DFT results

Cl on C's site in 4H-SiC in P63mc (4H polytype, hexagonal (h) C site, neutral, 1 unpaired electron, 1e20 defects/cm³, averaged over directions) was studied in HSE06 (partly with r2SCAN force constants) + T-matrix and Boltzmann transport (remark: the same calculation in r2SCAN missed its lab check; leaves out scattering by the defect's spin or reorientation; from a small supercell, whose images affect the defect strongly), where its lattice thermal conductivity reduction at 300 K equals 51 % and its added lattice thermal resistivity Δ(1/κ_L) at 300 K equals 2.2 m K/kW.